Calculated properties

PBEsol, at the ground state's structure predicts that Y2O2(O2) (C2/m) has an estimated depth of Ce³⁺'s 5d level below the conduction band of 0.36 eV.
DFT (r2SCAN) predicts that Sr5Pt2Zn5 (Cmcm) has a volume of 26.6 Å³ per atom.
RPBE gives the (20-1) face of ZnNi2O3(O2) (C2/m) (remark: relaxed again to a volume 8% larger than its try's) an adsorption energy of H by RPBE of -0.77 eV.
r²SCAN+rVV10 predicts that La4As3S (Cmmm) has a volume of 28.4 Å³ per atom.